Computed values

## β-CSi, under uniaxial strain of -1% in the [001] direction
DFT-PBE results
hole mass (harmonic mean over directions): 0.490 m_e
energy relative to the unstrained cell: 1.058 meV/atom
uniaxial stress, positive in tension: -3.152 GPa
lab value: unstrained CSi (3C, F-43m): hole mass = 0.45 m_e